Computed values

Lu₂Ni₂Al (space group Immm) by GGA-PBEsol (remark: not checked against measurements) -> product ρλ of resistivity and mean free path (constant mean free path, along a) 9.03 ×10⁻¹⁶ Ω m², product ρλ of resistivity and mean free path (constant mean free path, along b) 24.2 ×10⁻¹⁶ Ω m², product ρλ of resistivity and mean free path (constant mean free path, along c) 13.3 ×10⁻¹⁶ Ω m², product ρλ of resistivity and mean free path (constant mean free path, averaged over directions) 13.2 ×10⁻¹⁶ Ω m²
YCoSi₂ (space group Cmcm) by r2SCAN with spin–orbit coupling (remark: not checked against measurements) -> product ρλ of resistivity and mean free path (constant mean free path, along a) 11.2 ×10⁻¹⁶ Ω m², product ρλ of resistivity and mean free path (constant mean free path, along b) 33.3 ×10⁻¹⁶ Ω m², product ρλ of resistivity and mean free path (constant mean free path, along c) 8.68 ×10⁻¹⁶ Ω m², product ρλ of resistivity and mean free path (constant mean free path, averaged over directions) 12.8 ×10⁻¹⁶ Ω m²
monoclinic cobalt monogermanide by TASK (remark: not checked against measurements) -> product ρλ of resistivity and mean free path (constant mean free path, xx, along a) 31.6 ×10⁻¹⁶ Ω m², product ρλ of resistivity and mean free path (constant mean free path, yy, along b) 6.05 ×10⁻¹⁶ Ω m², product ρλ of resistivity and mean free path (constant mean free path, zz) 18.6 ×10⁻¹⁶ Ω m², product ρλ of resistivity and mean free path (constant mean free path, xz) 0.727 ×10⁻¹⁶ Ω m², product ρλ of resistivity and mean free path (constant mean free path, averaged over directions) 12.0 ×10⁻¹⁶ Ω m²
LuCu₂ (space group Imma) by r2SCAN with spin–orbit coupling (remark: not checked against measurements) -> product ρλ of resistivity and mean free path (constant mean free path, along a) 8.34 ×10⁻¹⁶ Ω m², product ρλ of resistivity and mean free path (constant mean free path, along b) 14.8 ×10⁻¹⁶ Ω m², product ρλ of resistivity and mean free path (constant mean free path, along c) 15.9 ×10⁻¹⁶ Ω m², product ρλ of resistivity and mean free path (constant mean free path, averaged over directions) 12.0 ×10⁻¹⁶ Ω m²